Relaxed structures from a DFT study of an N dangling bond (backed by two Al and one Ga) near the interface of SiO2 on the polar faces of Al0.25Ga0.75N

They can include metastable forms and reference structures, such as a clean host or a free molecule. Learned potentials proposed many of the starting structures, and made any amorphous part.

A reaction's end (Al20Ga59H8N75O73Si33), relaxed in r2SCAN:
268
Lattice="11.4786 0 0 -0.4415 11.4701 0 0.8757 -0.6175 24.9292" pbc="T T T"
N 8.519 7.153 0.498
N 2.355 8.809 0.491
N 4.645 11.052 0.603
N 9.429 4.138 0.695
N 3.325 5.695 0.74
N 0.191 6.419 0.733
N 5.446 7.915 0.706
N 6.266 4.877 0.757
N 10.784 9.546 0.846
N 1.906 0.408 0.883
N 10.398 1.114 0.934
N 7.248 1.891 0.875
N 1.056 3.374 0.861
N 7.807 10.319 0.859
N 4.16 2.68 0.965
Ga 10.32 7.692 1.24
Ga 4.13 9.288 1.249
Ga 3.769 0.835 1.331
Ga 8.056 5.388 1.266
Ga 1.953 7.013 1.294
Ga 7.247 8.501 1.314
Al 1.088 10.048 1.277
Ga 6.813 0.074 1.366
Ga 9.037 2.374 1.415
Ga 2.81 3.954 1.442
Ga 11.176 4.677 1.364
Al 5.047 6.157 1.395
Al 9.512 10.837 1.447
Al 0.616 1.639 1.472
Ga 5.934 3.156 1.513
N 10.298 7.71 3.22
N 4.134 9.218 3.245
N 1.126 9.972 3.204
N 6.797 0.079 3.315
N 3.749 0.844 3.302
N 0.647 1.634 3.334
N 11.191 4.676 3.304
N 8.058 5.438 3.255
N 5.03 6.208 3.294
N 1.997 7.001 3.277
N 7.184 8.474 3.266
N 9.47 10.784 3.319
N 8.997 2.393 3.359
N 5.932 3.196 3.425
N 2.829 3.986 3.375
Ga 1.97 0.315 3.887
Ga 10.346 1.112 3.943
Ga 9.412 4.198 3.939
Al 6.342 4.966 3.934
Al 3.286 5.737 3.924
Ga 0.186 6.471 3.887
Ga 8.539 7.213 3.902
Al 5.45 7.978 3.881
Al 2.405 8.752 3.895
Ga 10.809 9.491 3.871
Ga 7.685 10.264 3.926
Ga 4.597 11.013 3.936
Ga 7.232 1.863 3.98
Ga 4.144 2.644 3.96
Ga 1.053 3.423 3.963
N 1.956 0.333 5.833
N 6.345 4.968 5.829
N 3.252 5.75 5.825
N 5.435 8.021 5.792
N 2.423 8.734 5.822
N 10.796 9.507 5.821
N 10.337 1.106 5.877
N 7.21 1.832 5.915
N 4.133 2.644 5.898
N 1.013 3.437 5.892
N 9.46 4.208 5.885
N 0.204 6.445 5.861
N 8.544 7.24 5.857
N 7.643 10.304 5.884
N 4.618 11.003 5.9
Al 1.946 6.979 6.432
Al 6.784 0.082 6.496
Ga 3.716 0.834 6.49
Ga 0.635 1.615 6.485
Ga 8.999 2.391 6.469
Ga 5.917 3.181 6.499
Ga 2.799 3.954 6.468
Al 11.201 4.691 6.465
Ga 8.099 5.458 6.528
Ga 5.03 6.242 6.515
Ga 10.323 7.739 6.469
Ga 7.196 8.501 6.507
Al 4.16 9.25 6.464
Ga 1.076 10.026 6.468
Ga 9.451 10.773 6.46
N 11.199 4.665 8.35
N 1.944 6.959 8.333
N 6.776 0.104 8.393
N 3.686 0.883 8.444
N 0.666 1.573 8.429
N 8.992 2.381 8.388
N 2.824 3.916 8.402
N 10.294 7.77 8.417
N 4.193 9.229 8.378
N 1.084 10.092 8.435
N 9.456 10.763 8.397
N 5.88 3.224 8.453
N 8.05 5.442 8.481
N 5.075 6.244 8.509
N 7.15 8.479 8.472
Al 4.13 2.673 8.95
Ga 2.395 8.756 8.932
Ga 10.325 1.099 8.985
Ga 7.221 1.907 9.035
Ga 1.045 3.387 9.049
Ga 9.432 4.163 9.029
Ga 3.286 5.683 9.042
Ga 0.134 6.462 8.952
Ga 7.675 10.279 9.013
Ga 4.574 11.042 9.039
Al 1.973 0.367 9.066
Al 6.333 4.948 9.142
Ga 8.532 7.24 9.113
Ga 10.797 9.535 9.089
Al 5.437 8.006 9.16
N 4.094 2.728 10.784
N 10.31 1.118 10.89
N 9.443 4.102 10.94
N 0.165 6.49 10.876
N 2.373 8.685 10.868
N 7.705 10.289 10.932
N 2.001 0.392 11.014
N 7.26 1.915 10.987
N 1.001 3.307 10.996
N 3.211 5.72 11.027
N 4.541 11.025 11.028
N 6.322 4.931 11.104
N 8.548 7.245 11.054
N 10.843 9.579 11.09
Al 1.886 6.953 11.203
N 5.354 8.079 11.152
Ga 6.804 0.111 11.53
Ga 3.813 1.005 11.533
Ga 11.208 4.673 11.528
Ga 9.446 10.829 11.545
Al 0.558 1.537 11.578
Al 9.028 2.367 11.567
Ga 5.823 3.081 11.585
Ga 1.192 10.055 11.605
Ga 2.758 3.889 11.661
Ga 8.168 5.408 11.66
Ga 7.228 8.538 11.697
Al 3.954 9.338 11.658
Ga 4.981 6.216 11.803
Ga 10.343 7.741 11.753
O 5.034 1.958 13.035
O 2.632 9.789 13.107
O 11.71 0.944 13.194
H 2.809 3.779 13.18
O 6.948 -0.056 13.301
O 9.305 2.121 13.258
O 11.392 5.152 13.266
H 10.545 7.859 13.267
O 8.689 5.265 13.377
O 7.515 8.912 13.469
O 4.972 6.044 13.63
O 9.084 11.026 13.765
Si 10.29 1.071 13.972
Si 7.494 10.407 14.054
Si 10.08 5.246 14.184
Si 5.172 2.277 14.642
O 3.229 7.709 14.562
O 6.34 3.432 14.726
Si 2.978 9.296 14.668
Si 4.097 6.377 14.941
O 4.383 10.047 14.869
O 3.711 2.729 15.169
O 10.136 4 15.202
O 2.96 5.244 15.225
O 10.089 6.554 15.176
O 10.611 1.457 15.508
O 5.593 1.025 15.561
O 6.892 10.472 15.569
O 1.128 3.238 15.662
Si 2.654 3.767 15.819
O 1.9 9.56 15.842
Si 5.344 10.918 15.838
O 7.709 5.629 15.854
Si 11.045 2.96 16.001
Si 7.074 4.114 16.015
O 4.976 6.632 16.32
Si 8.916 6.692 16.262
O 8.626 8.295 16.476
O 10.925 9.669 16.609
O 8.092 3.046 16.675
O 5.866 4.309 17.088
Si 0.956 9.395 17.168
Si 9.469 9.421 17.302
O 4.816 10.56 17.316
O 2.892 3.828 17.395
O 10.581 3.096 17.56
Si 5.521 5.796 17.635
O 8.617 10.78 17.564
O 9.404 6.204 17.73
O 1.047 7.923 17.892
Si 9.012 2.998 18.019
O 1.403 10.52 18.27
O 6.851 6.311 18.455
O 4.331 5.658 18.71
O 8.814 1.621 18.805
Si 3.078 4.626 18.765
O 9.864 8.947 18.804
Si 8.447 0.066 18.884
Si 8.35 5.787 18.889
Si 4.901 10.995 18.873
O 8.488 4.175 19.011
O 1.781 5.558 19.049
O 6.877 -0.085 19.091
O 4.449 0.866 19.111
Si 1.319 7.093 19.288
Si 1.684 -0.374 19.795
O 3.38 3.429 19.799
O 4.471 9.69 19.756
O 2.053 1.197 19.956
O 2.516 7.877 20.035
Si 3.556 1.845 20.073
O 11.477 6.96 20.244
Si 9.897 9.848 20.16
O 8.664 10.867 20.201
O 8.818 6.446 20.277
O 11.217 10.771 20.273
Si 3.285 9.127 20.718
O 2.256 10.372 20.824
Si 10.074 7.131 21.03
O 9.761 8.703 21.269
O 4.332 1.878 21.491
H 0.679 8.599 21.991
O 5.8 -0.268 22.083
H 0.4 9.263 22.127
O 3.687 8.642 22.219
O 10.077 6.467 22.539
Si 5.257 1.153 22.581
O 5.396 4.205 23.229
O 6.149 8.629 23.189
O 11.493 4.284 23.283
O 1.704 7.225 23.296
O 6.459 1.932 23.352
O 10.241 1.905 23.385
O 8.808 4.092 23.394
O 2.794 4.613 23.379
O 7.402 6.239 23.41
O 1.576 0.805 23.48
Ga 6.03 10.374 23.534
O 8.22 -0.574 23.573
O 4.673 6.606 23.567
Si 2.819 8.325 23.578
O 8.732 8.31 23.621
O 10.349 10.331 23.614
O 4.158 0.659 23.744
Ga 7.048 3.701 23.734
Ga 1.249 5.515 23.718
Si 8.962 6.724 23.69
O 2.129 9.814 23.738
Si 10.238 3.449 23.806
Ga 11.31 0.57 23.885
Si 4.232 5.051 23.869
Si 6.16 7.224 23.861
Si 8.878 9.845 24.014
Si 2.764 -0.083 24.05
H 8.086 1.242 24.779
H 1.969 2.755 24.764
H 11.602 9.018 24.754
H 5.122 2.098 24.879

A reaction's end (Al20Ga59H8N75O73Si33), relaxed in r2SCAN:
268
Lattice="11.4786 0 0 -0.4415 11.4701 0 0.8757 -0.6175 24.9292" pbc="T T T"
H 4.205 2.654 0.002
N 8.48 7.202 0.461
N 2.441 8.769 0.567
N 9.448 4.16 0.673
N 0.209 6.434 0.734
N 4.639 11.093 0.741
N 1.933 0.346 0.831
N 1.068 3.346 0.849
N 6.274 4.877 0.761
N 3.325 5.665 0.765
N 5.445 7.899 0.776
N 10.415 1.095 0.891
N 7.272 1.9 0.883
N 10.831 9.551 0.911
N 7.799 10.322 0.867
N 4.176 2.662 1.019
Ga 10.354 7.782 1.212
Ga 8.072 5.413 1.253
Ga 1.972 7.029 1.346
Al 1.081 9.977 1.281
Ga 6.837 0.095 1.429
Ga 3.74 0.831 1.431
Al 0.638 1.584 1.438
Ga 9.076 2.372 1.392
Ga 11.194 4.678 1.365
Al 5.054 6.13 1.439
Ga 7.262 8.512 1.364
Ga 4.129 9.303 1.363
Al 9.577 10.779 1.405
Ga 5.955 3.154 1.531
Ga 2.813 3.923 1.479
N 8.066 5.438 3.245
N 10.304 7.679 3.231
N 1.175 9.97 3.242
N 0.665 1.615 3.31
N 9.016 2.396 3.341
N 11.21 4.667 3.299
N 5.038 6.198 3.324
N 2.01 6.991 3.315
N 7.197 8.473 3.298
N 4.164 9.217 3.325
N 9.465 10.793 3.312
N 6.812 0.085 3.36
N 3.749 0.846 3.369
N 5.947 3.195 3.442
N 2.837 3.978 3.401
Ga 10.823 9.488 3.809
Ga 1.969 0.298 3.922
Ga 10.357 1.102 3.932
Ga 9.425 4.197 3.931
Ga 0.189 6.465 3.903
Ga 8.561 7.206 3.916
Al 5.47 7.97 3.924
Al 2.421 8.748 3.938
Ga 7.71 10.269 3.949
Ga 7.259 1.872 3.996
Ga 4.159 2.646 3.993
Ga 1.056 3.401 3.966
Al 6.36 4.962 3.952
Al 3.291 5.729 3.957
Ga 4.613 11.018 3.983
N 6.359 4.964 5.844
N 5.448 8.012 5.825
N 10.804 9.503 5.8
N 1.96 0.333 5.863
N 10.348 1.106 5.873
N 7.225 1.834 5.93
N 4.145 2.644 5.926
N 1.018 3.43 5.896
N 9.47 4.206 5.881
N 3.263 5.744 5.851
N 0.215 6.437 5.877
N 8.552 7.234 5.871
N 2.435 8.725 5.859
N 7.653 10.3 5.906
N 4.629 11.003 5.937
Al 6.799 0.082 6.513
Ga 3.72 0.832 6.511
Ga 0.638 1.612 6.5
Ga 9.016 2.39 6.475
Ga 5.93 3.18 6.517
Ga 2.801 3.948 6.484
Al 11.209 4.687 6.473
Ga 8.113 5.455 6.54
Ga 5.042 6.234 6.536
Al 1.953 6.971 6.453
Ga 10.336 7.743 6.466
Ga 7.211 8.496 6.524
Al 4.171 9.244 6.487
Ga 1.072 10.018 6.473
Ga 9.47 10.767 6.456
N 6.785 0.104 8.408
N 0.669 1.574 8.443
N 9.001 2.381 8.396
N 2.824 3.914 8.416
N 11.202 4.661 8.358
N 1.949 6.953 8.353
N 10.302 7.769 8.42
N 4.202 9.226 8.397
N 1.087 10.09 8.443
N 9.466 10.763 8.399
N 3.69 0.881 8.463
N 5.886 3.224 8.468
N 8.058 5.437 8.492
N 5.081 6.24 8.527
N 7.158 8.475 8.488
Ga 2.399 8.756 8.936
Ga 10.33 1.096 8.995
Ga 7.23 1.907 9.04
Al 4.133 2.672 8.957
Ga 9.438 4.16 9.041
Ga 0.136 6.458 8.96
Ga 7.686 10.277 9.015
Ga 4.58 11.04 9.046
Al 1.974 0.364 9.075
Ga 1.047 3.387 9.064
Ga 3.293 5.678 9.054
Ga 8.543 7.236 9.118
Ga 10.802 9.532 9.095
Al 6.34 4.948 9.156
Al 5.444 8.003 9.172
N 4.093 2.73 10.789
N 10.312 1.117 10.9
N 0.167 6.487 10.887
N 2.376 8.684 10.871
N 7.71 10.288 10.934
N 1.999 0.391 11.024
N 7.264 1.915 10.99
N 1 3.31 11.011
N 9.444 4.102 10.954
N 3.215 5.72 11.038
N 4.541 11.023 11.035
N 6.322 4.934 11.118
N 8.556 7.241 11.059
N 10.845 9.576 11.097
Al 1.889 6.953 11.198
N 5.357 8.078 11.163
Ga 6.805 0.11 11.522
Ga 3.812 1.005 11.527
Ga 11.208 4.675 11.546
Ga 9.449 10.827 11.547
Al 0.56 1.538 11.59
Al 9.028 2.367 11.573
Ga 5.827 3.081 11.582
Ga 1.193 10.05 11.612
Ga 2.76 3.891 11.667
Ga 8.167 5.408 11.669
Ga 7.235 8.534 11.692
Al 3.956 9.336 11.659
Ga 4.98 6.218 11.82
Ga 10.347 7.739 11.762
O 5.051 1.964 13.026
O 2.603 9.776 13.109
O 11.709 0.962 13.211
H 2.81 3.787 13.185
O 6.943 -0.076 13.292
O 9.294 2.124 13.267
O 11.366 5.163 13.285
H 10.547 7.86 13.276
O 8.662 5.27 13.395
O 7.54 8.899 13.461
O 4.947 6.074 13.652
O 9.087 11.028 13.757
Si 10.283 1.077 13.977
Si 7.504 10.396 14.036
Si 10.053 5.256 14.201
Si 5.167 2.287 14.627
O 3.193 7.716 14.619
O 6.318 3.456 14.739
Si 2.939 9.304 14.675
O 4.345 10.063 14.854
Si 4.066 6.38 14.965
O 3.688 2.71 15.132
O 10.109 4.012 15.221
O 2.937 5.233 15.226
O 10.049 6.565 15.195
O 5.609 1.037 15.533
O 10.584 1.461 15.518
O 6.889 10.456 15.543
O 1.103 3.235 15.654
Si 2.636 3.745 15.792
O 1.828 9.584 15.82
Si 5.347 10.927 15.789
O 7.669 5.638 15.879
Si 11.02 2.965 16.008
Si 7.047 4.12 16.038
Si 8.873 6.705 16.276
O 4.933 6.612 16.357
O 8.568 8.305 16.492
O 10.827 9.742 16.591
O 8.072 3.057 16.698
O 5.841 4.292 17.116
Si 0.854 9.399 17.124
Si 9.39 9.45 17.309
O 4.844 10.585 17.272
O 2.906 3.766 17.365
O 10.565 3.103 17.571
O 8.515 10.79 17.59
Si 5.464 5.767 17.671
O 9.353 6.226 17.751
O 0.842 7.884 17.768
Si 8.999 3.008 18.038
O 1.334 10.464 18.272
O 6.789 6.289 18.504
Si 2.984 4.593 18.726
O 4.257 5.605 18.73
Si 5.299 -0.416 18.809
O 8.809 1.634 18.834
O 9.808 8.979 18.809
Si 8.384 0.094 18.915
O 1.653 5.513 18.902
Si 8.305 5.792 18.908
O 4.381 0.916 18.998
O 8.477 4.185 19.036
O 6.81 0.003 19.132
Si 1.217 7.058 19.138
O 2.507 7.834 19.695
O 4.405 9.745 19.655
Si 1.645 -0.457 19.813
O 3.198 3.411 19.797
O 2.071 1.087 20.037
Si 3.52 1.843 20.035
O 11.474 6.98 20.25
Si 9.848 9.88 20.168
O 8.588 10.866 20.226
O 8.79 6.469 20.289
O 11.156 10.808 20.276
Si 3.259 8.998 20.524
O 2.137 10.141 20.806
Si 10.052 7.16 21.019
O 9.79 8.732 21.281
O 4.419 1.932 21.375
O 3.762 8.277 21.855
O 5.668 -0.262 22.19
H 0.755 9.184 22.258
Si 5.225 1.234 22.569
O 10.009 6.58 22.569
H 11.694 9.152 22.774
H 1.262 7.967 23.047
O 5.408 4.296 23.241
O 11.453 4.409 23.236
O 1.584 0.388 23.341
O 6.469 1.981 23.305
O 1.941 7.312 23.317
O 10.391 1.95 23.356
O 8.804 4.095 23.381
O 2.766 4.616 23.374
O 7.281 6.296 23.381
Si 3.494 8.24 23.503
O 10.158 10.364 23.508
O 8.043 -0.583 23.625
O 4.539 6.631 23.625
O 8.396 8.364 23.576
O 5.48 8.682 23.557
O 2.954 9.819 23.581
O 4.072 0.947 23.736
Ga 7.048 3.707 23.748
Si 8.861 6.803 23.69
Ga 5.851 10.486 23.71
Si 10.26 3.485 23.785
Ga 1.256 5.537 23.767
Ga 11.339 0.504 23.854
Si 4.193 5.009 23.924
Si 2.916 -0.17 23.998
Si 6.089 7.246 23.983
Si 8.75 9.875 24.031
H 8.082 1.231 24.79
H 2.014 2.753 24.755

A reaction's end (Al20Ga59H8N75O73Si33), relaxed in r2SCAN:
268
Lattice="11.4786 0 0 -0.4415 11.4701 0 0.8757 -0.6175 24.9292" pbc="T T T"
N 8.519 7.152 0.496
N 2.355 8.808 0.489
N 4.645 11.051 0.602
N 9.43 4.137 0.693
N 3.325 5.693 0.739
N 0.191 6.418 0.732
N 5.447 7.913 0.705
N 6.266 4.876 0.756
N 10.784 9.544 0.844
N 1.906 0.407 0.882
N 10.399 1.113 0.933
N 7.248 1.89 0.874
N 1.056 3.373 0.859
N 7.807 10.318 0.858
N 4.16 2.679 0.964
Ga 10.32 7.691 1.239
Ga 4.13 9.286 1.248
Ga 3.769 0.834 1.33
Ga 8.056 5.387 1.265
Ga 1.953 7.012 1.293
Ga 7.248 8.5 1.313
Al 1.088 10.047 1.275
Ga 6.813 0.073 1.365
Ga 9.038 2.373 1.414
Ga 2.81 3.953 1.441
Ga 11.177 4.676 1.363
Al 5.048 6.155 1.394
Al 9.513 10.836 1.446
Al 0.617 1.637 1.471
Ga 5.934 3.155 1.511
N 10.298 7.709 3.219
N 4.134 9.216 3.243
N 1.126 9.971 3.203
N 6.797 0.078 3.314
N 3.749 0.843 3.301
N 0.647 1.632 3.333
N 11.192 4.675 3.303
N 8.058 5.436 3.253
N 5.031 6.206 3.293
N 1.997 7 3.275
N 7.184 8.473 3.265
N 9.47 10.782 3.318
N 8.997 2.392 3.357
N 5.932 3.194 3.423
N 2.83 3.984 3.373
Ga 1.97 0.314 3.886
Ga 10.346 1.111 3.942
Ga 9.412 4.197 3.938
Al 6.343 4.965 3.933
Al 3.286 5.736 3.923
Ga 0.186 6.47 3.886
Ga 8.539 7.212 3.901
Al 5.45 7.977 3.88
Al 2.405 8.751 3.893
Ga 10.809 9.49 3.87
Ga 7.685 10.262 3.925
Ga 4.597 11.011 3.934
Ga 7.232 1.862 3.979
Ga 4.144 2.642 3.959
Ga 1.053 3.422 3.962
N 1.956 0.332 5.832
N 6.345 4.966 5.828
N 3.252 5.749 5.824
N 5.435 8.02 5.791
N 2.423 8.733 5.821
N 10.796 9.505 5.82
N 10.337 1.104 5.876
N 7.21 1.831 5.914
N 4.133 2.642 5.897
N 1.013 3.436 5.891
N 9.46 4.206 5.884
N 0.204 6.444 5.86
N 8.544 7.239 5.856
N 7.643 10.303 5.883
N 4.619 11.002 5.899
Al 1.946 6.977 6.431
Al 6.785 0.08 6.495
Ga 3.716 0.833 6.489
Ga 0.635 1.614 6.484
Ga 8.999 2.39 6.468
Ga 5.916 3.18 6.498
Ga 2.799 3.952 6.467
Al 11.201 4.69 6.464
Ga 8.099 5.457 6.527
Ga 5.03 6.24 6.514
Ga 10.323 7.737 6.468
Ga 7.196 8.5 6.506
Al 4.16 9.248 6.463
Ga 1.076 10.025 6.467
Ga 9.451 10.772 6.459
N 11.198 4.664 8.349
N 1.944 6.958 8.332
N 6.776 0.103 8.392
N 3.686 0.881 8.444
N 0.665 1.572 8.428
N 8.992 2.38 8.387
N 2.823 3.915 8.401
N 10.294 7.769 8.416
N 4.193 9.228 8.377
N 1.084 10.091 8.434
N 9.456 10.762 8.396
N 5.88 3.223 8.452
N 8.05 5.441 8.48
N 5.074 6.242 8.508
N 7.149 8.477 8.471
Al 4.13 2.672 8.948
Ga 2.395 8.755 8.931
Ga 10.325 1.098 8.984
Ga 7.221 1.905 9.034
Ga 1.045 3.386 9.048
Ga 9.432 4.161 9.028
Ga 3.286 5.681 9.041
Ga 0.134 6.461 8.951
Ga 7.675 10.278 9.012
Ga 4.574 11.04 9.038
Al 1.972 0.366 9.065
Al 6.333 4.947 9.142
Ga 8.532 7.239 9.113
Ga 10.797 9.534 9.089
Al 5.437 8.005 9.159
N 4.093 2.727 10.783
N 10.309 1.117 10.889
N 9.443 4.1 10.939
N 0.165 6.488 10.875
N 2.373 8.683 10.867
N 7.705 10.288 10.932
N 2.001 0.391 11.013
N 7.26 1.914 10.986
N 1 3.306 10.995
N 3.211 5.718 11.026
N 4.541 11.023 11.027
N 6.322 4.93 11.103
N 8.548 7.244 11.054
N 10.843 9.577 11.089
Al 1.886 6.952 11.202
N 5.353 8.078 11.151
Ga 6.803 0.11 11.529
Ga 3.813 1.004 11.532
Ga 11.208 4.672 11.527
Ga 9.446 10.828 11.544
Al 0.558 1.535 11.577
Al 9.027 2.366 11.566
Ga 5.823 3.079 11.583
Ga 1.192 10.053 11.605
Ga 2.758 3.888 11.66
Ga 8.167 5.407 11.659
Ga 7.228 8.537 11.696
Al 3.954 9.337 11.656
Ga 4.981 6.214 11.802
Ga 10.343 7.739 11.752
O 5.034 1.956 13.033
O 2.628 9.788 13.106
O 11.709 0.942 13.193
H 2.808 3.778 13.178
O 6.948 -0.057 13.301
O 9.305 2.119 13.257
O 11.391 5.151 13.264
H 10.546 7.858 13.266
O 8.688 5.261 13.377
O 7.514 8.911 13.468
O 4.972 6.043 13.63
O 9.083 11.025 13.766
Si 10.289 1.069 13.972
Si 7.493 10.406 14.054
Si 10.079 5.244 14.183
Si 5.171 2.276 14.64
O 3.228 7.708 14.559
O 6.338 3.432 14.724
Si 2.977 9.294 14.666
Si 4.096 6.376 14.94
O 4.381 10.047 14.865
O 3.709 2.728 15.166
O 10.135 3.999 15.202
O 2.959 5.243 15.223
O 10.087 6.553 15.173
O 10.611 1.456 15.507
O 5.591 1.024 15.559
O 6.889 10.47 15.569
O 1.128 3.237 15.663
Si 2.654 3.766 15.817
O 1.899 9.558 15.84
Si 5.341 10.917 15.836
O 7.707 5.629 15.852
Si 11.044 2.959 16.001
Si 7.073 4.114 16.012
O 4.974 6.631 16.319
Si 8.914 6.691 16.259
O 8.625 8.295 16.473
O 10.924 9.668 16.607
O 8.091 3.046 16.672
O 5.865 4.309 17.086
Si 0.955 9.394 17.166
Si 9.468 9.42 17.299
O 4.812 10.558 17.313
O 2.896 3.826 17.393
O 10.579 3.094 17.56
Si 5.52 5.795 17.634
O 8.617 10.78 17.56
O 9.402 6.204 17.727
O 1.045 7.922 17.89
Si 9.01 2.997 18.017
O 1.403 10.519 18.267
O 6.85 6.31 18.453
O 4.33 5.656 18.71
O 8.809 1.62 18.802
Si 3.077 4.624 18.763
O 9.861 8.945 18.801
Si 8.446 0.065 18.881
Si 8.349 5.786 18.887
Si 4.899 10.993 18.87
O 8.486 4.175 19.009
O 1.778 5.555 19.044
O 6.876 -0.09 19.086
O 4.448 0.865 19.109
Si 1.318 7.09 19.285
Si 1.683 -0.377 19.793
O 3.377 3.428 19.799
O 4.468 9.688 19.754
O 2.053 1.194 19.956
O 2.517 7.872 20.032
Si 3.555 1.844 20.072
O 11.477 6.958 20.242
Si 9.895 9.846 20.157
O 8.662 10.866 20.198
O 8.817 6.445 20.275
O 11.216 10.769 20.269
Si 3.283 9.123 20.715
O 2.253 10.367 20.822
Si 10.073 7.13 21.028
O 9.76 8.701 21.267
O 4.334 1.877 21.488
H 0.676 8.598 21.993
O 5.799 -0.269 22.082
H 0.399 9.265 22.122
O 3.687 8.638 22.216
O 10.077 6.466 22.537
Si 5.257 1.153 22.579
O 5.396 4.203 23.228
O 6.148 8.628 23.189
O 11.493 4.284 23.282
O 1.704 7.225 23.295
O 6.46 1.931 23.351
O 10.242 1.904 23.384
O 8.808 4.091 23.392
O 2.794 4.612 23.377
O 7.402 6.238 23.409
O 1.577 0.803 23.478
Ga 6.03 10.373 23.533
O 8.219 -0.575 23.572
O 4.673 6.605 23.566
Si 2.821 8.323 23.576
O 8.732 8.309 23.619
O 10.349 10.33 23.614
O 4.158 0.659 23.742
Ga 7.048 3.7 23.733
Ga 1.249 5.514 23.717
Si 8.963 6.722 23.688
O 2.132 9.813 23.736
Si 10.238 3.448 23.805
Ga 11.31 0.569 23.884
Si 4.233 5.049 23.868
Si 6.16 7.223 23.86
Si 2.765 -0.085 24.049
Si 8.878 9.844 24.012
H 8.086 1.241 24.778
H 1.969 2.753 24.763
H 11.602 9.017 24.752
H 5.122 2.096 24.878
